First-principles data

According to ωB97X-D3(BJ), the vapor-phase conversion of WO2Cl2 and Al(C2H5)3 into WO2(C2H5)Cl and Al(C2H5)2Cl by exchange of ligands has a W-C distance (new bond in the first product) of 2.10 Å, a W-C Mayer bond order (new bond in the first product) of 1.02, a Hirshfeld charge on the W in the first product of 0.78 e, a Al-Cl distance (new bond in the second product) of 2.11 Å, a Al-Cl Mayer bond order (new bond in the second product) of 1.14 and a Hirshfeld charge on the Al in the second product of 0.56 e.

According to ωB97X-D3(BJ), the transition state for the gas-phase protolysis reaction W(CH3)6 + HCl → W(CH3)5Cl + CH4 (singlet path) has a W-C distance (breaking bond) of 2.31 Å, a W-C Mayer bond order (breaking bond) of 0.82, a H-Cl distance (breaking bond) of 1.39 Å, a H-Cl Mayer bond order (breaking bond) of 0.69, a W-Cl distance (forming bond) of 2.84 Å and a W-Cl Mayer bond order (forming bond) of 0.39.